Computed values

## TaSiC2 [P63mc]
AM05 results
D(E) averaged from about 0.2 eV below to about 0.2 eV above E_F: 0.338 states/eV per atom

## NiPt3Si4 [Pm], +2.4% biaxial strain in the (001) plane, other dimensions held
PBE results
D(E) averaged from about 0.2 eV below to about 0.2 eV above E_F: 0.287 states/eV per atom
strain energy E_s: 18.59 meV/atom
mean in-plane stress σ_∥ (positive = tensile): 8.033 GPa